## initially bare Mo(110), then modified (added F: 7.2 per nm²), recoil ejection of F from the surface, kick along the outward normal to the F atom, which has 3 F-Mo bonds to the surface and is outermost, 0.84 nm² cell at 0 K
r2SCAN meta-GGA results
mean length of its F–Mo bonds with the surface prior to the kick: 2.27 Å
pre-kick Bader charge of the kicked F: -0.72 e
mean Bader charge on the bonded Mo neighbors before the kick: 0.30 e